{"formula": "PbCdSn2Se4", "sg": "C2/m", "case": "biaxially strained by +1.5% in the (010) plane", "xc": "vdW-DF-cx", "computed smallest direct gap [eV]": 0.723}
{"formula": "Na2CuTaS4", "sg": "I-42m", "xc": "GW (G₀W₀@HSE06)", "computed smallest direct gap [eV]": 2.943}